[DFT (PBEsol)] hydroxylated (101) face of α-cristobalite SiO₂ with 4.9 OH nm⁻² present as single silanols, band of the O-H stretch of hydrogen-bonded OH bonded to Si (the 3rd highest in wavenumber of 4 such; one mode per cell) at the reacting site before the step Si-O-H* + HfCl4 → Si-O-HfCl3* + HCl (earlier: SiCl4 binds at O-H and loses Cl as HCl, then H2O replaces the grafted group's Cl with OH, releasing HCl (three times)), cell area 1.6 nm²: mean length of the bonds involved in the stretch = 1.003 Å